FePd in #166
functional: MACE-MPA-0 (machine-learned potential)
frequency of the lowest Γ-point optical mode (negative values denote imaginary frequencies): 102.0 cm^-1

ordered In₀.₄Ga₀.₂Al₀.₄P in #8
functional: PBEsol
frequency of the lowest Γ-point optical mode (negative values denote imaginary frequencies): 61.76 cm^-1
orientationally averaged electronic relative permittivity ε_r,∞: 9.830
long-wavelength index of refraction (isotropic average): 3.135

ordered Hf₀.₅Ti₀.₅S₂ in #7
functional: PBE
frequency of the lowest Γ-point optical mode (negative values denote imaginary frequencies): 73.73 cm^-1

In2Al3P2As3 in R3m
functional: PBE
frequency of the lowest Γ-point optical mode (negative values denote imaginary frequencies): 37.88 cm^-1

BiSbSeTe₂ in #160
functional: PET-OMAD-S+D3(BJ) (machine-learned potential)
frequency of the lowest Γ-point optical mode (negative values denote imaginary frequencies): 49.36 cm^-1

Pd₃PtTe₄ in #164
functional: SevenNet-0 (machine-learned potential)
frequency of the lowest Γ-point optical mode (negative values denote imaginary frequencies): 18.87 cm^-1

TaVH in #8
functional: PET-OMat-S (machine-learned potential)
frequency of the lowest Γ-point optical mode (negative values denote imaginary frequencies): 172.2 cm^-1

FePdAs2Se2 in P21
functional: PBEsol
frequency of the lowest Γ-point optical mode (negative values denote imaginary frequencies): 115.5 cm^-1

Fe₆AlAsN₂ in #121
functional: PET-OMat-S (machine-learned potential)
frequency of the lowest Γ-point optical mode (negative values denote imaginary frequencies): 98.09 cm^-1

Bi2Sb2SeTe5 in Pm
functional: PET-OMat-S+D3(BJ) (machine-learned potential)
frequency of the lowest Γ-point optical mode (negative values denote imaginary frequencies): 35.86 cm^-1

Bi₄Sb₂Te₉ in #12
functional: PET-OMat-S+D3(BJ) (machine-learned potential)
frequency of the lowest Γ-point optical mode (negative values denote imaginary frequencies): 32.97 cm^-1

Pd₂InSb in #31
functional: PET-OMat-S (machine-learned potential)
frequency of the lowest Γ-point optical mode (negative values denote imaginary frequencies): 60.78 cm^-1

HfZrRu2Sb2 in R3m
functional: PET-OMAD-S (machine-learned potential)
frequency of the lowest Γ-point optical mode (negative values denote imaginary frequencies): 62.34 cm^-1

Ti₂VCN₂ in #71
functional: PET-OMat-S (machine-learned potential)
frequency of the lowest Γ-point optical mode (negative values denote imaginary frequencies): 164.0 cm^-1

ordered Sb₂Se₁.₅Te₁.₅ in #12
functional: PET-OMat-S (machine-learned potential)
frequency of the lowest Γ-point optical mode (negative values denote imaginary frequencies): 37.19 cm^-1

InGaAlAs₃ in #156
functional: PBEsol
frequency of the lowest Γ-point optical mode (negative values denote imaginary frequencies): 42.86 cm^-1